DFT results

We ran r2SCAN on Cd₃Li₂Cl₈ [C2/m] and found that its computed band gap is 4.16 eV. When HgTe2 [P-4m2] is calculated with r²SCAN+rVV10, the width of the hyperbolic range of photon energy is 0.00 eV, the chroma C* is 3, the lightness L* is 83, the redness a* is -2, the yellowness b* is 3 and the least plasma energy over polarisations is 3.46 eV.